Within r²SCAN+rVV10, a Ru-for-Ge substitution (Ru_Ge) in α-GeSe (space group Pnma, orthorhombic) is found to have a dNN(Ru–Se) at q = 0 of 2.51 angstrom, an off-center displacement of Ru (charge state 0) of 1.02 angstrom, a dNN(Ru–Ge) at q = -1 of 2.43 angstrom and an off-center displacement of Ru (charge state -1) of 1.01 angstrom.